Calculated properties

PBE predicts that a sheet of PtS2 has an ionization potential of 6.34 eV.
PET-OMat-S (machine-learned potential) predicts that monoclinic In2Cu3Ag3 in Pm, No. 6 has a lowest optical phonon at the zone centre (negative if imaginary) of 59.26 cm⁻¹.
optB86b-vdW predicts that cubic NaMoCs2F6 in Fm-3m, No. 225 ((111) in-plane biaxial strain of -1.2%) has a largest spin moment on one atom of 2.594 μB.
EAM (force field) gives orthorhombic NiPtCoAl in Pmm2, No. 25 a shear modulus (Hill average) of 46.78 GPa, a Young's modulus (Hill average) of 127.4 GPa, a Poisson's ratio (Hill average) of 0.361, a longitudinal speed of sound in a polycrystal of 4.470 km/s, a transverse speed of sound in a polycrystal of 2.083 km/s and an elastic Debye temperature of 296.4 K.